Calculated properties

When ZnIn2S4 (space group P2/m) is calculated with r2SCAN+SOC, the r2SCAN gap with the coupling is 2.02 eV. Experimentally, ZnIn2S4 (hexagonal, P63mc) has an optical gap of 2.44 eV (powder, hydrothermal flower-like particles about 1 um across, approximate value, UV-vis diffuse reflectance).

When Sr7Zr(BO3)6 (space group R-3) is calculated with r2SCAN+SOC, the r2SCAN gap with the coupling is 4.68 eV.

When orthorhombic Li2MgN2H2 (space group Pbcn, No. 60) is calculated with r2SCAN+SOC, the r2SCAN gap with the coupling is 3.03 eV.

We ran r2SCAN+SOC on monoclinic MgB2S4 (space group P2_1/c, No. 14) and found that its r2SCAN gap with the coupling is 3.37 eV.